Calculated properties

Ga vacancy with added H near the interface of amorphous SiO₂ on amorphous InGaZnO₄, d_int = 2.6 Å (in a-InGaZnO₄, from interface #1)
functional: r2SCAN meta-GGA
remark: one site in one model; the defect moves or rebonds away from this site; includes a wider rearrangement of the stack; not checked against measurements
detachment energy of hydrogen as a free atom, with the charge state staying at +2: 5.26 eV
detachment energy of hydrogen as a free atom when the Fermi level lies at the valence band edge of amorphous InGaZnO₄: 5.26 eV